the binding of F⁻ to [TiF2(H2O)4]²⁺ in aqueous solution to form [TiF3(H2O)3]⁺ and H2O was studied in LC-ωPBE-D3(BJ)/SMD//B3LYP-D4 with no outer waters (remark: the same calculation in ωB97M-V/SMD missed its lab check; the method's mean absolute error on like measurements is 8.8 log units), where its log stability constant (log₁₀ K) at 25 °C equals 30.8.
An O atom (bonded to 4 Zn; 3.29 Å from the defect) at an O vacancy holding two H (charge +2; as one H on metal and a hydroxyl; the missing O was bonded to 1 In and 3 Zn; nearest metals Zn at 1.9 Å, Zn at 1.9 Å, In at 2.4 Å, Zn at 2.5 Å and Zn at 3.0 Å) in amorphous In-Zn oxide (In:Zn = 1:3) was studied in HSE06 on r2SCAN geometries (remark: such values missed their lab check; a learned potential made the glass), where its ¹⁷O quadrupole coupling constant (C_Q) equals 0.91 MHz.
the bimolecular surface reaction of MoO2I2 and BH2 adsorbates to MoO2I and BH2I adsorbates on the (321) face of molybdenum was studied in r2SCAN+rVV10//rev-vdW-DF2 (remark: the same calculation in rev-vdW-DF2 missed its lab check; only an estimate, as no saddle converged), where its activation energy E_a (reference: reactants adsorbed separately) equals 1.65 eV.
Within LAK on r2SCAN geometries, an O atom (of a hydroxyl; neighbours In at 2.23 Å (which has 5 O), In at 2.26 Å (6 O), In at 2.31 Å (5 O); H at 0.995 Å; 1.0 Å from the defect) at interstitial H (charge +1; as a hydroxyl; nearest metals In at 2.6 Å, In at 2.6 Å, In at 2.7 Å, Ga at 2.8 Å and In at 3.0 Å) in amorphous In-Ga-Zn oxide (In:Ga:Zn = 4:2:3) (remark: such values missed their lab check; a learned potential made the glass) is found to have a ¹⁷O quadrupole coupling constant (C_Q) of -4.78 MHz and an electric-field-gradient (EFG) asymmetry η of 0.25.
Within DFT (r2SCAN), an O atom (bonded to 1 In, 2 Ga and 1 Zn; 2.90 Å from the defect) at an O vacancy (charge 0; the missing O was bonded to 2 In and 1 Ga; nearest metals Ga at 1.7 Å, In at 2.0 Å, In at 2.5 Å, Zn at 2.9 Å and In at 3.0 Å) in a-InGaZnO4 model prepared by cooling at 270 K/ps (remark: not checked against measurements; a learned potential made the glass; with the core hole its sign may differ) is found to have an initial-state O 1s core-level binding energy shift relative to the O average in the defect-free film of 0.71 eV and an initial-state O 1s core-level shift (CLS) from the same atom's binding energy in the pristine structure of 0.05 eV.
the reaction of adsorbed Ni(CH2CHCH2)2 with adsorbed H to give adsorbed Ni(CH2CHCH2) and adsorbed CH3CHCH2 on Ni-terminated δ-Ni2Si(100), indexed with b < a < c was studied in RPBE//rev-vdW-DF2 (remark: this method puts whole depositions too far uphill), where its reaction energy at infinite separation of the adsorbed species equals -1.01 eV.
Within r2SCAN on r2SCAN+rVV10 geometries, the Si_Hf defect at the head-to-tail 90° (011) domain wall in Pca21 HfO2 (a twin that exchanges b and c, by the operation (a,c,b), charge 0, defect at (0.5, 0.5, 0) of the non-polar parent's cell, one defect per 74 Å² of wall, wall moving with oxygen staying in its cation tetrahedron) (remark: not checked against measurements; the wall slides freely from some places; only estimated from the clean wall's barrier) is found to have a maximum cumulative energy rise as the domain wall passes the defect, easier direction of 1.079 eV and an overall barrier to wall passage through the defect, higher-barrier direction of 1.085 eV.
Within transition-state theory on optB88-vdW//r2SCAN+rVV10, the reaction CoCp2 → C10H9Co* + H* (by C-H scission; CoCp2 = bis(cyclopentadienyl)cobalt) at a full inhibitor layer of bis(dimethylamino)dimethylsilane (bound by SiMe2(NMe2)2 → SiC6H17N2* + ½ H2; 0.7 per nm²) on clean (0001) surface of cobalt (1.47 nm² cell, gas at 10 Pa) (remark: not checked against measurements; assumes that the H is carried off; its electronic state is in doubt; with estimated vibrations) is found to have a lg(r_net / s⁻¹) per site, competing pathways excluded, T = 150 °C of 4.3, a lg(r_net / s⁻¹) per site, competing pathways excluded, T = 250 °C of 4.2 and a lg(r_net / s⁻¹) per site, competing pathways excluded, T = 350 °C of 4.2.